DFT results

- Pd15Zn4Bi in P4/mmm: r2SCAN L* (CIELAB colour) 83, color coordinate a* -1, b* 2, chroma C* 2
- Ba$_{2}$RhAu$_{3}$Sn$_{4}$ in No. 115: r2SCAN L* (CIELAB colour) 77, color coordinate a* 1, b* 5, chroma C* 6